Calculated properties

Sr2CaAg2Al7 (R-3m) | r2SCAN | ⟨V<sub>Bader</sub>⟩(Sr) 19.1 Å3 | ⟨V<sub>Bader</sub>⟩(Ca) 15.1 Å3 | ⟨V<sub>Bader</sub>⟩(Ag) 26.5 Å3 | ⟨V<sub>Bader</sub>⟩(Al) 21.4 Å3
Sr<sub>4</sub>Cu<sub>3</sub>Ga (Pmm2, No. 25) | r2SCAN | absorptive part of the interband relative permittivity at 3 eV 5.4 | absorptive part of the interband relative permittivity at 5 eV 2.8
Co<sub>3</sub>Ge (Pm-3m, No. 221) | r2SCAN | Drude plasma frequency 6.00 eV | √⟨v_F²⟩ 4.75 ×10⁵ m/s | ρ<sub>0</sub> × λ 8.29 ×10⁻¹⁶ Ω m² | spin polarization P of the electric current 68 %
Ba5SrIn4 (P4/mmm) | r2SCAN | ⟨V<sub>Bader</sub>⟩(Ba) 34.2 Å3 | ⟨V<sub>Bader</sub>⟩(Sr) 66.5 Å3 | ⟨V<sub>Bader</sub>⟩(In) 48.8 Å3
In<sub>4</sub>AtBr<sub>3</sub> (Cmmm, No. 65) | r2SCAN+rVV10 | astatine electric field gradient (V<sub>zz</sub>) 3.41 ×10²¹ V/m² | astatine electric field gradient (EFG) asymmetry parameter 0.70
TiAl (Cmcm, No. 63) | r2SCAN | Ti-3d N(E<sub>F</sub>) per eV per Ti atom 1.17 | Al-3p N(E<sub>F</sub>) per eV per Al atom 0.17
SrAg<sub>2</sub>HfF<sub>8</sub> (Pmmm, No. 47) | r2SCAN | bulk modulus K 74 GPa
Tl<sub>2</sub>CaCdF<sub>6</sub> (P4/mmm, No. 123) | r2SCAN+SOC | valence-band spin-splitting energy 0.00 meV | valence-band spin-splitting strength α<sub>v</sub> 0.00 eV Å | SOC-induced conduction-band spin splitting 0.00 meV | conduction-band spin-splitting constant α 0.00 eV Å
RbMnI<sub>2</sub>Br (I4cm, No. 108) | r2SCAN+U+rVV10 | V/N 36.2 Å³ per atom
LaZn<sub>2</sub>Si<sub>2</sub> (I4/mmm, No. 139) | r2SCAN | reflectivity (450 nm) 49 % | reflectivity (550 nm) 51 % | reflectivity (633 nm) 58 % | reflectivity (650 nm) 59 %
UNiGa (P-62m, No. 189) | r2SCAN | average net Bader charge per U atom 1.22 e | average net Bader charge per Ni atom -0.92 e | average net Bader charge per Ga atom -0.30 e
BaIrSn (C2/m) | r2SCAN | barium electric field gradient (V<sub>zz</sub>) -8.67 ×10²¹ V/m² | barium electric field gradient (EFG) asymmetry parameter 0.12 | unsigned quadrupole coupling constant (QCC) of Ba 49.5 MHz | maximum barium nuclear quadrupole resonance (NQR) frequency 24.8 MHz | tin electric field gradient (V<sub>zz</sub>) 19.7 ×10²¹ V/m² | tin electric field gradient (EFG) asymmetry parameter 0.69
Pb10O4(BO3)3I3 (Cc) | r2SCAN | average net Bader charge per Pb atom 1.32 e | average net Bader charge per B atom 2.40 e | average net Bader charge per O atom -1.42 e | average net Bader charge per I atom -0.65 e
GaSbCl<sub>6</sub> (P2<sub>1</sub>/c, No. 14) | r2SCAN+rVV10 | elastic stiffness C44 5.0 GPa | elastic stiffness C55 5.3 GPa | elastic stiffness C66 7.5 GPa | elastic stiffness C15 -0.5 GPa | elastic stiffness C25 0.4 GPa | elastic stiffness C35 0.2 GPa
Mg4CuAu5 (P4/mmm) | r2SCAN | ⟨ε<sub>2</sub>^inter⟩ (800–2500 nm) 34
Hf<sub>7</sub>As<sub>2</sub>P<sub>2</sub> (Imm2, No. 44) | r2SCAN | phosphorus electric field gradient (V<sub>zz</sub>) 2.79 ×10²¹ V/m² | phosphorus electric field gradient (EFG) asymmetry parameter 0.95